At the HSE06 level, CdTiN2 in P3m1 (remark: doubtful: it includes the strain energy of another functional's geometry) shows an energy of formation of -0.6 eV/atom.

At the HSE06 level, VNbO4 in Cmm2 (magnetic ordering: 120° spiral) shows a largest spin moment on one atom of 1.787 μB.

According to r2SCAN, SrAg4 in I4/mmm has a density of states within about 0.2 eV of the Fermi level of 0.346 states/eV per atom.

According to MACE-MPA-0 (machine-learned potential), Ru3Cu in Pmm2 has a lowest optical phonon at the zone centre (negative if imaginary) of 101.7 cm⁻¹.